Computed values

Formula; Space group; Theory; Computed band gap [eV]
aluminum vanadium selenide (Al2VSe4); P-3m1, #164; HSE06; 1.66